DFT results

VSi2 in P6222, interstitial F, under 1 bar of F2, if no compound forms by r2SCAN (remark: not checked against measurements) => log10 of the solubility in F atoms per host atom (100 °C) -23.7, log10 of the solubility in F atoms per host atom (400 °C) -15.1, log10 of the solubility in F atoms per host atom (800 °C) -11.1
TiC in Fm-3m, no. 225, F interstitial (F_{i}), F on the C site with the host atom pushed off it, p(HF) = p(H2) = 1 bar, assuming no compound formation by RPBE on rescaled r²SCAN geometries (remark: not checked against measurements) => log10 of the solubility in F atoms per host atom (100 °C) -32.0, log10 of the solubility in F atoms per host atom (400 °C) -19.5, log10 of the solubility in F atoms per host atom (800 °C) -13.6
Os in P63/mmc, no. 194, F interstitial (F_{i}), p(HF) = p(H2) = 1 bar, assuming no compound formation by PBEsol on rescaled r²SCAN geometries (remark: not checked against measurements) => log10 of the solubility in F atoms per host atom (100 °C) -113.7, log10 of the solubility in F atoms per host atom (400 °C) -65.2, log10 of the solubility in F atoms per host atom (800 °C) -42.7
HfB2 in P6/mmm, interstitial F, under 1 bar each of HF and H2, if no compound forms by r²SCAN+rVV10 on rescaled r²SCAN geometries (remark: not checked against measurements) => log10 of the solubility in F atoms per host atom (100 °C) -83.4, log10 of the solubility in F atoms per host atom (400 °C) -48.6, log10 of the solubility in F atoms per host atom (800 °C) -32.4
Re in P63/mmc, no. 194, F interstitial (F_{i}), p(HF) = p(H2) = 1 bar, assuming no compound formation by PBEsol on rescaled r²SCAN geometries (remark: not checked against measurements) => log10 of the solubility in F atoms per host atom (100 °C) -72.2, log10 of the solubility in F atoms per host atom (400 °C) -42.2, log10 of the solubility in F atoms per host atom (800 °C) -28.2
NbB2 in P6/mmm, no. 191, F interstitial (F_{i}), p(HF) = p(H2) = 1 bar, assuming no compound formation by r2SCAN (remark: not checked against measurements; the real crystal is probably full of vacancies, unlike this ideal one) => log10 of the solubility in F atoms per host atom (100 °C) -86.9, log10 of the solubility in F atoms per host atom (400 °C) -50.4, log10 of the solubility in F atoms per host atom (800 °C) -33.4
Zr in P63/mmc, F trapped at a vacancy, vacancies in equilibrium, under 1 bar of F2, if no compound forms by r²SCAN+rVV10 on rescaled r²SCAN geometries (remark: not checked against measurements; beyond the dilute limit, so only a formal value) => log10 of the solubility in F atoms per host atom (100 °C) 30.2, log10 of the solubility in F atoms per host atom (400 °C) 15.3, log10 of the solubility in F atoms per host atom (800 °C) 8.4